DFT results

Task: estimate the DFT (r2SCAN) result for BaIn<sub>5</sub> (Cmmm).
Answer: average net Bader charge per Ba atom 1.10 e and average net Bader charge per In atom -0.22 e

Task: estimate the DFT (r2SCAN) result for PtCu<sub>4</sub>Ag (P-1).
Answer: Pt 5d electron count per atom (filled states) 9.3, centroid of the occupied Pt 5d PDOS (E<sub>F</sub> = 0) -3.13 eV, Cu 3d electron count per atom (filled states) 9.8, centroid of the occupied Cu 3d PDOS (E<sub>F</sub> = 0) -2.63 eV, Ag 4d electron count per atom (filled states) 9.8 and centroid of the occupied Ag 4d PDOS (E<sub>F</sub> = 0) -5.17 eV

Q: What does r²SCAN with spin–orbit coupling give for Ag₃RhCl₆ (P2₁/c, monoclinic)?
A: The band gap E<sub>g</sub> including spin-orbit coupling (r2SCAN) is 1.36 eV.

Q: What does r²SCAN+U give for Mg<sub>14</sub>CoFeO<sub>16</sub> (Pmmm)?
A: The zz component of the Co electric-field-gradient tensor in its principal axis system is 10.8 ×10²¹ V/m², the electric field gradient asymmetry η at the cobalt nucleus is 0.27, the abs(C<sub>Q</sub>) for Co is 110 MHz, the frequency of the uppermost Co NQR line is 23.3 MHz, the zz component of the Fe electric-field-gradient tensor in its principal axis system is 19.0 ×10²¹ V/m² and the electric field gradient asymmetry η at the iron nucleus is 0.02.

Task: estimate the hybrid DFT (HSE06) result for LaRhPdSi<sub>2</sub> (I-4m2).
Answer: computed bandgap energy 0.00 eV

Task: estimate the r²SCAN+U result for Sr6Mn5O15 (R32).
Answer: heat of formation -2.61 eV atom⁻¹

Task: estimate the DFT (r2SCAN) result for CaYNi<sub>4</sub>P<sub>4</sub> (P4/mmm).
Answer: imaginary part of the interband dielectric function at 3 eV 10 and imaginary part of the interband dielectric function at 5 eV 6.8

Task: estimate the DFT (r2SCAN) result for Y<sub>5</sub>IrPd<sub>2</sub> (Pbam).
Answer: width of the hyperbolic frequency range 0.00 eV and average imaginary part of the interband relative permittivity (800–2500 nm) 37

Q: What does DFT (r2SCAN) give for Eu<sub>2</sub>Sn<sub>3</sub>O<sub>8</sub> (C2/m)?
A: The Sn 5p electron count per atom (filled states) is 0.9, the centroid of the occupied Sn 5p PDOS (E<sub>F</sub> = 0) is -7.09 eV, the O 2p electron count per atom (filled states) is 5.0 and the centroid of the occupied O 2p PDOS (E<sub>F</sub> = 0) is -5.66 eV.

Task: estimate the r²SCAN+U+rVV10 result for Tutton salt (NH<sub>4</sub>)<sub>2</sub>Be<sub>2</sub>NiF<sub>8</sub>·6H<sub>2</sub>O.
Answer: energy above the ground-state hull 0.0 meV atom⁻¹ and density 1.92 g/cm^3

Q: What does DFT (r2SCAN) give for Hf<sub>2</sub>ZrNi (P4/mmm)?
A: The real part of the dielectric constant at a wavelength of 633 nm is -6.2 and the imaginary part of the relative permittivity at 633 nm is 21.

Task: estimate the r²SCAN shifted to the HSE06 gap result for calcite CaCO3 (R-3c).
Answer: photon energy hν at the 1 per micron onset of direct absorption 7.60 eV, computed absorption threshold measured from the band-gap energy 0.47 eV, photon energy hν at the 10 per micron onset of direct absorption 7.66 eV, α<sub>dir</sub>(589 nm) 0.00 per μm and photovoltaic efficiency limit of a 0.5 μm film from direct optical transitions 0.0 %

Q: What does DFT (r2SCAN) give for La<sub>3</sub>Y<sub>4</sub> (I4/mmm)?
A: The average net Bader charge per La atom is -0.02 e and the average net Bader charge per Y atom is 0.10 e.

Q: What does DFT (r2SCAN) give for Sc2AuIn (P4/mmm)?
A: The heat of formation is -0.69 eV atom⁻¹.

Task: estimate the hybrid DFT (HSE06) result for Ba<sub>5</sub>Cd<sub>2</sub>Sb<sub>4</sub>O<sub>2</sub> (C2/m).
Answer: computed bandgap energy 0.40 eV

Task: estimate the r²SCAN+U result for LiMnPu<sub>2</sub>O<sub>8</sub> (Cmmm).
Answer: magnitude of the Mn spin magnetic moment with spin-orbit coupling 3.27 μB, magnitude of the Pu spin magnetic moment with spin-orbit coupling 1.90 μB, magnitude of the O spin magnetic moment with spin-orbit coupling 0.11 μB and total spin moment M<sub>spin</sub> with spin–orbit coupling (SOC) 7.77 μB per formula unit

Task: estimate the r²SCAN+rVV10 result for C20H10F10 (P-1).
Answer: electron effective mass m* 5.60 m₀

Task: estimate the DFT (r2SCAN) result for Mg<sub>7</sub>In<sub>3</sub> (C2/m).
Answer: volume-normalised absorption cross-section of a small spherical particle in water over 400–700 nm 6.1 μm²/μm³ and volume-normalised absorption cross-section of a small spherical particle in water over 700–1350 nm 1.8 μm²/μm³

Task: estimate the r²SCAN+rVV10 result for Cs<sub>2</sub>Hf(BO<sub>3</sub>)<sub>2</sub> (R-3m).
Answer: mean Bader atomic volume of cesium 30.4 Å³, mean Bader atomic volume of hafnium 10.0 Å³, mean Bader atomic volume of boron 1.7 Å³ and mean Bader atomic volume of oxygen 15.5 Å³

Q: What does r²SCAN+U give for CoSeO3·2H2O (P21/c)?
A: The zz component of the Co electric-field-gradient tensor in its principal axis system is 9.68 ×10²¹ V/m², the electric field gradient asymmetry η at the cobalt nucleus is 0.40, the abs(C<sub>Q</sub>) for Co is 98.3 MHz, the frequency of the uppermost Co NQR line is 20.7 MHz, the zz component of the Se electric-field-gradient tensor in its principal axis system is -35.0 ×10²¹ V/m² and the electric field gradient asymmetry η at the selenium nucleus is 0.09.

Q: What does DFT (r2SCAN) give for Ti<sub>2</sub>MoAu<sub>2</sub> (Cmmm)?
A: The Ti 3d partial density of states at the Fermi level per eV per Ti atom is 0.72, the Mo 4d partial density of states at the Fermi level per eV per Mo atom is 0.69 and the Au 5d partial density of states at the Fermi level per eV per Au atom is 0.056.

Q: What does DFT (r2SCAN) give for Ba5O(PO4)3 (P63/m)?
A: The electron DOS effective mass is 11 m₀, the effective density of states at the conduction band edge at 300 K is 8.9e+20 per cm³, the gap to the next-higher conduction band in the same spin channel is 4.26 eV, the hole effective mass m<sub>p</sub>* is 12 m₀, the density-of-states mass m<sub>d</sub>* for holes is 13 m₀ and the valence band effective density of states N<sub>v</sub> at 300 K is 1.1e+21 per cm³.

Q: What does DFT (r2SCAN) give for K<sub>3</sub>CuO<sub>3</sub> (P-1)?
A: The electron DOS effective mass is 16 m₀, the effective density of states at the conduction band edge at 300 K is 1.6e+21 per cm³, the spacing of the two lowest CBs is 0.42 eV, the hole effective mass m<sub>p</sub>* is 8.5 m₀, the density-of-states mass m<sub>d</sub>* for holes is 8.1 m₀ and the valence band effective density of states N<sub>v</sub> at 300 K is 5.8e+20 per cm³.

Q: What does DFT (r2SCAN) give for LaY<sub>2</sub>Zn<sub>4</sub>Si<sub>4</sub> (Immm)?
A: The La 5d electron count per atom (filled states) is 2.6, the centroid of the occupied La 5d PDOS (E<sub>F</sub> = 0) is -2.41 eV, the La 4f electron count per atom (filled states) is 0.2, the centroid of the occupied La 4f PDOS (E<sub>F</sub> = 0) is -2.06 eV, the Y 4d electron count per atom (filled states) is 2.4 and the centroid of the occupied Y 4d PDOS (E<sub>F</sub> = 0) is -2.48 eV.

Task: estimate the DFT (r2SCAN) result for Ti5ZnIn4 (P4/mmm).
Answer: real part of the dielectric constant at a wavelength of 633 nm 2.5 and imaginary part of the relative permittivity at 633 nm 18

Task: estimate the DFT (r2SCAN) result for Ti<sub>2</sub>WB<sub>6</sub> (P6/mmm).
Answer: color coordinate L* 80, CIELAB a* 1, b* value 10 and C* 10

Q: What does DFT (r2SCAN) give for Sr₂PtSbO₆ (C2/m, monoclinic)?
A: The separation of the two highest valence bands in the VBM spin channel is 0.00 eV.

Q: What does r²SCAN+rVV10 give for Y<sub>3</sub>InSe<sub>2</sub> (Immm)?
A: The atomic volume is 25.6 Å³ per atom.

Q: What does r²SCAN+U give for Ca<sub>2</sub>CoAlO<sub>5</sub> (P1)?
A: The ∂E<sub>g</sub>/∂p is 21.9 meV/GPa, the computed derivative of the band gap with respect to ln V is -3.04 eV, the computed dE_g^dir/d ln V is -2.44 eV, the relative change in magnetic moment per unit volumetric strain, (dM/M)/(dV/V) is 0.09 and the bulk modulus of elasticity is 139 GPa.

Q: What does r²SCAN shifted to the HSE06 gap give for CsRbPbF<sub>6</sub> (P312)?
A: The photon energy hν at the 1 per micron onset of direct absorption is 6.17 eV, the computed absorption threshold measured from the band-gap energy is 0.33 eV, the photon energy hν at the 10 per micron onset of direct absorption is 6.34 eV, the α<sub>dir</sub>(589 nm) is 0.00 per μm and the photovoltaic efficiency limit of a 0.5 μm film from direct optical transitions is 0.0 %.

Q: What does hybrid DFT (HSE06) give for Rb<sub>3</sub>VTeSe<sub>3</sub> (R3m)?
A: The computed bandgap energy is 2.06 eV.

Task: estimate the r²SCAN+rVV10 result for PdH<sub>2</sub>I<sub>8</sub> (P-1).
Answer: heat of formation -0.04 eV atom⁻¹